[ωB97M-V//ωB97X-D3(BJ)] gas-phase dissociation SiPh(OMe)2⁺ → Si(OMe)2⁺ + Ph (remark: not checked against measurements): dissociation energy D_0 = 5.04 eV
[ωB97M-V/SMD//B3LYP-D4] the second transition state in the aqueous cleavage of the Si-O bond of Si(OSiH3)2(OH)-OSiH3 (a cluster model of SiO2) by water (helped by NH3), 3 further explicit waters, etchant at 1 mol/L, associative path; at this point: Si-O breaks: Si–O(leaving group) Wiberg bond index = 0.20, IAO charge on the central Si atom = 1.89 e, IAO charge on the leaving O = -1.06 e
[scalar-relativistic PBE0] isolated Y⁰–Cs⁰ atom pair, lowest electronic state found, head-on collision, vs. center-of-mass energy (remark: not checked against measurements): internuclear separation at closest approach for E = 1 eV = 2.555 angstrom, internuclear separation at closest approach for E = 3 eV = 2.288 angstrom, internuclear separation at closest approach for E = 10 eV = 1.959 angstrom, internuclear separation at closest approach for E = 30 eV = 1.638 angstrom, internuclear separation at closest approach for E = 100 eV = 1.286 angstrom, internuclear separation at closest approach for E = 300 eV = 0.979 angstrom
[B2GP-PLYP-D3(BJ)//ωB97X-D3(BJ)] gaseous Ir(OMe), name: methoxoiridium (remark: not checked against measurements; a ground state's spin is unsure; spin-contaminated; not a one-electron transition, so may not be a spectrum's first strong band): vertical electron detachment energy of the anion = 1.40 eV
[HSE06 on r2SCAN+rVV10 geometries] charge-compensated Ca-doped tetragonal HfO₂ (P42/nmc) with Ca on 3.12% of cation sites and vacancies on 1.56% of O sites, epitaxially strained to the (001) plane of the polar phase at -1% biaxial strain, in its own lowest-energy orientation, single Hf₃₁CaO₆₃ SQS (remark: not checked against measurements): E_HOMO − E_HOMO(polar Pca2_1 film), anion-aligned = -0.03 eV, anion-aligned conduction band edge, with the polar Pca21 film's conduction band edge as zero = 0.55 eV
[rev-vdW-DF2] Nb grown pseudomorphically on Rh(111) (remark: the same calculation in r2SCAN+rVV10 missed its lab check on wetting): film growth energy per atom for ML 1 with unstrained bulk metal as the reference (negative sign = wetting) = 0.07 eV, energy per atom to add ML 2, referenced to strain-free bulk metal = 0.23 eV, energy per atom to add ML 3, referenced to strain-free bulk metal = 0.44 eV, Δγ for the first monolayer, bulk-metal reference = 0.18 J m⁻², energy per film atom to move the first monolayer from on top of the substrate to just below its top layer = -0.83 eV
[r2SCAN+rVV10] 180° polarization domain wall on (11-20) in wurtzite-structure ZnO, armchair-type inversion domain boundary, (0001) biaxial strain +2%: average zinc bond length within a domain = 1.981 angstrom, average zinc bond length at the domain wall = 1.982 angstrom, mean Zn bond length at the transition state for domain-wall motion = 1.996 angstrom
[HSE06-D3//r2SCAN+rVV10] F adatom on Cl-terminated Ge(111) (one Cl per top-layer Ge atom), coverage of 0.80 nm⁻² (remark: not checked against measurements; the program warned about an electronic state; the gap nearly closes, so it's sensitive to the cell and method): adsorption energy (negative if bound) = -2.15 eV, binding energy relative to ½ F₂ (negative = more stable than ½ F₂) = -1.38 eV